Calculated properties

rev-vdW-DF2 run on step HCOOH* → CHOH* + O* on TMM-precovered Ru(10-15) (2.2 TMM/nm²), 1.35 nm² cell, tmm: trimethylenemethane (remark: this method missed its lab check on clean surfaces' barriers; the layer rearranges into a lower form than its reference; an adsorbed state may be short-lived; the layer has a lower arrangement that the search missed; counts from the reactant's rearranged layer; the search may have missed a lower arrangement of the layer) finished: intrinsic activation energy of the surface step, from the adsorbed reactant = 0.78 eV
RPBE//rev-vdW-DF2 run on dissociation of TaBr5* into TaBr4* and Br* on the Si-terminated TaSi2(10-12) surface precovered with 11.8 Si atoms/nm², surface cell area 1.53 nm² (remark: the top lies below the separated reactants or products) finished: intrinsic activation energy of the surface step, from the adsorbed reactant = -0.03 eV, transition-state energy referenced to the vapor-phase reactant = -0.07 eV
RPBE//rev-vdW-DF2 run on SiH3CH3(ad) → SiH2CH3(ad) + H(ad) on Co/Si-terminated CoSi(100) precovered with PF3 at 4.3 × 10¹⁴ cm⁻², surface cell area 1.17 nm² finished: intrinsic activation energy of the surface step, from the adsorbed reactant = 0.29 eV, activation energy of the reverse reaction from the separately adsorbed products = 0.08 eV, transition-state energy referenced to the vapor-phase reactant = 0.26 eV, ΔE_a,app (covered − clean), with gas-phase reference states = 0.55 eV
RPBE//rev-vdW-DF2 run on the reaction RhH(PF3)4* → Rh(PF3)4* + H* on Rh(111) precovered with 5.7 CO per nm², 1.57 nm² cell (remark: the reactant is unbound in this method, so this means little) finished: intrinsic activation energy of the surface step, from the adsorbed reactant = 0.28 eV
optB88-vdW//rev-vdW-DF2 run on the reaction CCHCC(O)CH2CH2CC* → CCCH2CH2CO* + CCHC* on Ir(100) (remark: the same calculation in rev-vdW-DF2 missed its lab check) finished: intrinsic activation energy of the surface step, from the adsorbed reactant = 1.00 eV
optB88-vdW//rev-vdW-DF2 run on elementary step N2H4* → NH2NH* + H* on NH-covered Mo(321) with 12.6 preadsorbed NH per nm², surface cell area 1.11 nm² (remark: the same calculation in rev-vdW-DF2 missed its lab check on clean surfaces' barriers) finished: intrinsic activation energy of the surface step, from the adsorbed reactant = 0.68 eV, activation energy of the reverse reaction from the separately adsorbed products = 1.84 eV, ΔE_a,app (covered − clean), with gas-phase reference states = 0.72 eV
rev-vdW-DF2 run on the reaction CH3CHCH2* → CH3CCH2* + H* on Hf/N-terminated HfN(100) (remark: this method missed its lab check) finished: intrinsic activation energy of the surface step, from the adsorbed reactant = 0.91 eV, transition-state energy referenced to the vapor-phase reactant = -0.02 eV
rev-vdW-DF2 run on the reaction cyclo[CH(CH3)CH2N(CH3)2SiO]* → SiOCH(CH2N(CH3)2)(CH3)* on Ni(111) (remark: this method missed its lab check; the surface itself rearranges; further bonds break past the saddle) finished: intrinsic activation energy of the surface step, from the adsorbed reactant = 2.51 eV
optB88-vdW//rev-vdW-DF2 run on the reaction Ta(NH3)Cp2* → TaCp2* + NH3* on N-terminated ε-TaN(10-11) (remark: the same calculation in rev-vdW-DF2 missed its lab check) finished: intrinsic activation energy of the surface step, from the adsorbed reactant = 0.62 eV
optB88-vdW//rev-vdW-DF2 run on CH2C(O)CHC(CH)O(ads) → CH2C(O)CHCO(ads) + CH(ads) on Pt(111) (remark: the same calculation in rev-vdW-DF2 missed its lab check) finished: intrinsic activation energy of the surface step, from the adsorbed reactant = 0.91 eV
RPBE//rev-vdW-DF2 run on reaction AlH2(Cp)* → AlH(Cp)* + H* on Al/Cu-terminated θ-CuAl2(101) (remark: an earlier saddle may be higher; the top lies below the separated reactants or products) finished: intrinsic activation energy of the surface step, from the adsorbed reactant = -0.19 eV, transition-state energy referenced to the vapor-phase reactant = -0.74 eV
rev-vdW-DF2 run on reaction Ni(CO)4* → Ni(CO)3* + CO* on Ni-terminated δ-Ni2Si(100) (axes b < a < c) precovered with 5.7 CH3 per nm², surface cell area 1.05 nm² (remark: this method missed its lab check on clean surfaces' barriers; the layer rearranges into a higher form than its reference, and a lower one may exist; it may split as it lands; the saddle is mainly another motion than the bond's breaking) finished: intrinsic activation energy of the surface step, from the adsorbed reactant = 0.37 eV
r2SCAN+rVV10//rev-vdW-DF2 run on reaction Al(Cp)* → Al* + (Cp)* on Al/Cu-terminated η2-CuAl(001) (axes b < c < a) (remark: the same calculation in rev-vdW-DF2 missed its lab check; only an estimate, as no saddle converged) finished: intrinsic activation energy of the surface step, from the adsorbed reactant = 0.07 eV, transition-state energy referenced to the vapor-phase reactant = -1.32 eV
optB88-vdW//rev-vdW-DF2 run on cleavage of Al(CH3)2Cl* into Al(CH3)2* and Cl* on NiAl(110) with Al/Ni termination and 3.0 preadsorbed EtCp per nm², surface cell area 1.64 nm² (remark: the same calculation in rev-vdW-DF2 missed its lab check on clean surfaces' barriers; it may split as it lands; getting through the layer probably has a higher barrier) finished: intrinsic activation energy of the surface step, from the adsorbed reactant = 1.22 eV
RPBE//rev-vdW-DF2 run on SiH3–Cl bond-breaking step SiH3Cl* → SiH3* + Cl* on Si-terminated t-MoSi2(112) with 4.0 N(CH3)2 nm⁻² preadsorbed, surface cell area 1.24 nm² (remark: the barrier may be too low, as DFT didn't follow the whole path; the reactant is unbound in this method, so this means little) finished: intrinsic activation energy of the surface step, from the adsorbed reactant = 1.93 eV
optB88-vdW//rev-vdW-DF2 run on dissociation of Al(N(CH3)2)2(Me-amd)* into Al(N(CH3)2)(Me-amd)* and N(CH3)2* on Al/Ru-terminated RuAl(110), Me-amd: N,N'-dimethylacetamidinate (remark: the same calculation in rev-vdW-DF2 missed its lab check) finished: intrinsic activation energy of the surface step, from the adsorbed reactant = 0.58 eV, transition-state energy referenced to the vapor-phase reactant = -2.06 eV
rev-vdW-DF2 run on reaction Si3H8* → SiH3SiH2* + SiH3* on Si-terminated C54-TiSi2(111) precovered with 3.9 (Cp) per nm², surface cell area 1.82 nm² (remark: this method missed its lab check on clean surfaces' barriers; it may split as it lands; the layer has a lower arrangement that the search missed; the saddle has no imaginary mode on a rigid slab; the layer rearranges into a higher form than its reference, and a lower one may exist; DFT didn't follow the whole path) finished: intrinsic activation energy of the surface step, from the adsorbed reactant = 2.30 eV
rev-vdW-DF2 run on Si3H8(ads) → SiH3SiH2SiH2(ads) + H(ads) on Me-amd-precovered (1.9 nm⁻²) Ni/Si-terminated NiSi(111), 1.54 nm² cell, Me-amd: N,N'-dimethylacetamidinate (remark: this method missed its lab check on clean surfaces' barriers; the layer rearranges into a higher form than its reference, and a lower one may exist; an adsorbed state may be short-lived; it may split as it lands; the search may have missed a lower arrangement of the layer; the saddle is mainly another motion than the bond's breaking; a reactant or product has no intact minimum) finished: intrinsic activation energy of the surface step, from the adsorbed reactant = 0.31 eV
RPBE//rev-vdW-DF2 run on reaction Sc(Me-amd)Cp2* → Sc(Me-amd)(Cp)* + (Cp)* on Al/Sc-terminated Al3Sc(111) precovered with 6.9 CH3 per nm², 2.03 nm² cell, Me-amd: N,N'-dimethylacetamidinate (remark: only an estimate, as no saddle converged; the reactant is unbound in this method, so this means little) finished: intrinsic activation energy of the surface step, from the adsorbed reactant = 3.11 eV
r2SCAN+rVV10//rev-vdW-DF2 run on SiF2N(CH3)2* → N(CH3)2* + SiF2* on the Si-terminated ZrSi2(021) surface (c < a < b) (remark: the same calculation in rev-vdW-DF2 missed its lab check) finished: intrinsic activation energy of the surface step, from the adsorbed reactant = 0.86 eV
rev-vdW-DF2 run on Al(N(CH3)2)2Br* → Al(N(CH3)2)2* + Br* step on Al-terminated ZrAl3(110) in the D0₂₃ (tI16) structure (remark: this method missed its lab check) finished: intrinsic activation energy of the surface step, from the adsorbed reactant = 0.18 eV, transition-state energy referenced to the vapor-phase reactant = -2.86 eV
rev-vdW-DF2 run on the reaction SiHCl3* → SiHCl2* + Cl* on Si-terminated PtSi(011) (axes b < a < c) precovered with 6.3 Cl per nm², 1.58 nm² cell (remark: this method missed its lab check on clean surfaces' barriers; the barrier may be too high, as the path starts above the reactants' lowest state; the surface itself rearranges) finished: intrinsic activation energy of the surface step, from the adsorbed reactant = 2.31 eV, transition-state energy referenced to the vapor-phase reactant = 1.99 eV
rev-vdW-DF2 run on the reaction Co(Me-amd)2* → Co(Me-amd)* + Me-amd* on Si-terminated CoSi2(111) precovered with 8.1 Cl per nm², 1.49 nm² cell, Me-amd: N,N'-dimethylacetamidinate (remark: this method missed its lab check on clean surfaces' barriers; the surface itself rearranges; includes a transfer of charge that depends on the cell, and is probably overstated; the layer rearranges into a higher form than its reference, and a lower one may exist; only an estimate, as no saddle converged) finished: intrinsic activation energy of the surface step, from the adsorbed reactant = 3.02 eV